Calculated properties

We ran HSE06 hybrid DFT on Cl at the O position (Cl_O) in La18.18O63.64Si18.18 glass (site-averaged) (remark: this method missed its lab check; a learned potential made the glass; only 1 of 6 sites gave a value) and found that its vertical CTL (0 → +1) vs. VBM is 1.70 eV, its vertical charge transition level below the CBM, charge 0 to +1 is 4.02 eV, its vertical CTL (0 → -1) vs. VBM is 5.00 eV and its vertical charge transition level below the CBM, charge 0 to -1 is 0.71 eV.
We ran r2SCAN+rVV10 on amorphous Sb50As11Se39 (remark: a learned potential made the glass; this method failed its lab check; its conductivities tend to be low) and found that its thermal conductivity at 100 K from Allen-Feldman theory is 0.156 W/m·K, its thermal conductivity at 150 K from Allen-Feldman theory is 0.165 W/m·K, its thermal conductivity at 200 K from Allen-Feldman theory is 0.169 W/m·K, its thermal conductivity at 250 K from Allen-Feldman theory is 0.170 W/m·K, its thermal conductivity at 400 K from Allen-Feldman theory is 0.172 W/m·K and its thermal conductivity at 500 K from Allen-Feldman theory is 0.173 W/m·K.
We ran r2SCAN+rVV10 on amorphous Ti35Te65 oxide (remark: a learned potential made the glass) and found that its Cahill minimum lattice thermal conductivity at 300 K is 0.70 W/m·K, its Cahill-Pohl minimum thermal conductivity at high temperature is 0.74 W/m·K, its longitudinal sound velocity v_l is 3.71 km s⁻¹ and its transverse sound speed c_T is 2.14 km s⁻¹.
We ran r2SCAN+rVV10 on amorphous Hf83Ti9Ta8 oxide (remark: a learned potential made the glass; this method failed its lab check; its conductivities tend to be low) and found that its diffuson thermal conductivity (Allen-Feldman) at 300 K is 0.843 W/m·K and its thermal diffusivity at 300 K is 0.331 mm²/s.
When Se82P11Si7 glass is calculated with r2SCAN+rVV10 (remark: a learned potential made the glass), the gravimetric density is 3.886 g/cm^3, the modulus of elasticity is 12.505 GPa, the mean coordination number (MCN) is 2.260, the mean nearest-neighbour bond distance is 2.323 angstrom and the energy of formation ΔE_f is -0.029 eV per atom.
We ran HSE06 hybrid DFT on S at the Al position (S_Al) in Al40O60 glass (site-averaged) (remark: this method missed its lab check; a learned potential made the glass; often inside a band) and found that its vertical CTL (+2 → +3) vs. VBM is -1.05 eV and its vertical charge transition level below the CBM, charge +2 to +3 is 6.52 eV.
When amorphous Ni61Au22P17 is calculated with r2SCAN meta-GGA (remark: a learned potential made the glass; the alloy has partly unmixed; not converged), the 300 K thermopower is 0.1 μV/K.
When amorphous Si93Ti7 oxide is calculated with r2SCAN meta-GGA (remark: a learned potential made the glass), the static k value is 3.892.